Computed values

Task: estimate the r²SCAN result for a Zn atom (bonded to 4 O; 3.66 Å from the defect) at an O vacancy (charge 0; the missing O was bonded to 1 In and 3 Zn; nearest metals Zn at 1.6 Å, Zn at 2.1 Å, Zn at 2.3 Å, In at 2.6 Å and Zn at 3.3 Å) in amorphous In-Zn oxide (In:Zn = 1:5) (remark: such values missed their lab check; a learned potential made the glass).
Answer: C_Q(⁶⁷Zn) 16.6 MHz and η_Q 0.50

Q: What does HSE06 on r2SCAN geometries give for a Zn atom (bonded to 4 O at 1.94 to 2.07 Å) in amorphous In-Zn oxide (In:Zn = 1:2) (defect-free, quenched sample 7) (remark: such values missed their lab check; a learned potential made the glass)?
A: The C_Q(⁶⁷Zn) is 12.8 MHz.

Task: estimate the r²SCAN result for a Zn atom (bonded to 5 O; to 4 O without the defect; 2.53 Å from the defect) at interstitial H (charge +1; as a hydroxyl; nearest metals Ga at 2.2 Å, Ga at 2.4 Å, Zn at 2.5 Å, Zn at 2.7 Å and Zn at 2.9 Å) in amorphous gallium zinc oxide with an atomic Ga:Zn ratio of 1:2 (remark: such values missed their lab check; a learned potential made the glass).
Answer: C_Q(⁶⁷Zn) -19.8 MHz and η_Q 0.66

Q: What does LAK on r2SCAN geometries give for a Zn atom (bonded to 4 O; 4.00 Å from the defect) at an O vacancy holding one H (charge +1; as H on metal; the missing O was bonded to 2 Ga and 2 Zn; nearest metals Ga at 1.8 Å, Ga at 2.1 Å, Zn at 2.4 Å, Zn at 2.4 Å and Zn at 3.5 Å) in amorphous gallium zinc oxide with an atomic Ga:Zn ratio of 1:1 (remark: such values missed their lab check; a learned potential made the glass)?
A: The C_Q(⁶⁷Zn) is 20.9 MHz.